Q: What does DFT (r2SCAN) give for RuAgCu2 in P3m1?
A: The B0 is 173 GPa.

Q: What does WC give for L21 HfNi2Al (in the HfNi2Ga lattice)?
A: The total magnetic moment per atom is 0.00 μB per atom.